Computed values

Task: estimate the r²SCAN result for orthorhombic SnPb4S2Se3 in Imm2, orthorhombic (remark: doubtful: the cell and its end members may not have kept one structure).
Answer: energy relative to the composition-weighted average of Pb5S2Se3 and Sn5S2Se3 in their Immm forms 5.383 meV per atom

Task: estimate the GGA-PBEsol result for orthorhombic Sn4PbS2Se3 in Imm2, orthorhombic (remark: doubtful: the cell and its end members may not have kept one structure).
Answer: energy relative to the composition-weighted average of Pb5S2Se3 and Sn5S2Se3 in their Immm forms 0.700 meV per atom